BiGa4Sb3 (space group P-43m, cubic) / MS2 (remark: doubtful: it includes the strain energy of another functional's geometry) / energy of mixing ΔE_mix (reference states: GaSb and GaBi, both in space group F-43m) 5.981 meV per atom